First-principles data

compound	symmetry	method	maximum local spin magnetic moment μ_spin within a sphere [μ_B]
CoMgY	P-62m	r2SCAN meta-GGA	1.54